Crystal  Space group  Theory  Formation energy ΔEcp relative to the most competing phases [meV atom⁻¹]  DOS at EF [per eV per atom]
Ca3La3Sb4  P4/nmm, tetragonal  r²SCAN  15  0.25